First-principles data

Crystal & Space group & System & Method & Remark & Result \\
\hline
an O vacancy near the interface of SiO2 on the polar faces of GaN & - & 0.7 Å into the amorphous SiO2 from interface 1, the Ga face, (0001), of GaN against SiO2, at a site bonded to 2 Ga + 1 Si & r2SCAN & one site in one model; one charge is only metastable; includes a wider rearrangement of the stack; the same calculation in HSE06 missed its lab check & -1/-2 CTL relative to the GaN VBM 3.31 eV \\
monoclinic P21/c Hf$_{0.5}$Zr$_{0.5}$O$_2$ with 6.25% cation-site Be doping and 3.12% of O sites vacant for charge compensation & - & stress-free, Hf$_{15}$Zr$_{15}$Be$_2$O$_{62}$ SQS supercell, one configuration & r²SCAN+rVV10 & - & average effective coordination number of O 3.1; mean bond length at O sites 2.074 Å \\
α-cristobalite SiO$_2$(101) surface with 4.9 single silanol groups per nm² & - & band of the bend of CH bonded to two C and Ru (mixed with the Si-O stretch of OH bonded to Ru and Si; the 5th highest in wavenumber of 5 such; 7 modes per cell) at the reacting site after the step O-H* + RuCp2 → O-Ru(C5H5)* + CpH, 1.6 nm² surface cell & rev-vdW-DF2 & not checked against measurements; the product may have lower forms & IR band intensity per simulation cell (electric field along the surface normal) 91 km/mol \\
m-HfO$_2$ & - & substitutional ruthenium impurity at the hafnium site, charge state +2, total spin 1, approximate point group C1 & DD-PBE0 on HSE06 geometries & - & total spin-up minus spin-down population of the Hf atoms 0.01 electrons; total spin-up minus spin-down population of the O atoms 0.63 electrons; total spin-up minus spin-down population of the Ru atoms 1.36 electrons \\
gaseous OsI4 & - & name: osmium tetraiodide & CCSD(T)//ωB97X-D3(BJ) & not checked against measurements & ionization energy without geometry relaxation 7.92 eV; EA_adiab 3.27 eV \\
Bi(SH)$_2$ → Bi(SH) + SH (gas phase) & - & - & PBE0-D3(BJ)//ωB97X-D3(BJ) & not checked against measurements & 0 K bond dissociation energy 2.04 eV \\
a single Ir adatom at an A step (with a square microfacet), with Co in every second site of its edge, of Ir(111) & - & - & PBEsol & the same calculation in r2SCAN+rVV10 missed its lab check on metal adatoms; the added element's arrangement is assumed; one such structure, met by chance & E$_{ads}$ relative to the isolated atom, incorporated or surface-restructured configuration -8.383 eV \\
amorphous GaZnO_x (Ga/Zn = 1/5) & - & O atom (bonded to 1 Ga and 2 Zn; 3.52 Å from the defect) at an O vacancy holding one H (charge +1; as H on metal; the missing O was bonded to 4 Zn; nearest metals Zn at 1.8 Å, Zn at 1.9 Å, Zn at 1.9 Å, Zn at 2.7 Å and Ga at 3.8 Å) & r2SCAN & not checked against measurements; a learned potential made the glass; without the cell's charged background, about 0.2 eV higher per unit of positive charge; with the core hole its sign may differ & ΔE$_B$(O 1s, initial state) with respect to the pristine-film O average -0.14 eV; O 1s binding energy shift in the initial-state approximation, relative to the same atom without the defect 0.06 eV \\
the gas-phase dissociation RhHF2⁻ → RhF2 + H⁻ & - & - & ωB97M-V//ωB97X-D3(BJ) & not checked against measurements & dissociation energy (T = 0 K) 4.23 eV \\
TiB$_2$ & P6/mmm & molybdenum diffusing by the vacancy mechanism, Ti-site substitutional–vacancy pair, vacancy also on the Ti site & RPBE on r²SCAN geometries & not checked against measurements; activation energies built on it missed their lab check & migration energy in the (001) plane 7.01 eV; upper bound on the migration barrier for three-dimensional diffusion 9.20 eV; energy of the highest solute–vacancy exchange transition state above the lowest-energy solute–vacancy pair 7.01 eV \\
the gas-phase ion-pair formation e⁻ + phenol → C6H5O⁺ (SMILES Oc1[c]cccc1) + H⁻ + e⁻ & - & - & CCSD(T)//ωB97X-D3(BJ) & not checked against measurements & thermochemical onset at 0 K 12.69 eV \\
TiF$_4$* + AlH$_3$* → AlH$_3$F* + TiF$_3$* on Al$_3$Ti(110) (Al termination) & - & - & RPBE//rev-vdW-DF2 & this method puts whole depositions too far uphill & reaction energy relative to isolated adsorbed species, without coadsorbate interactions 0.60 eV \\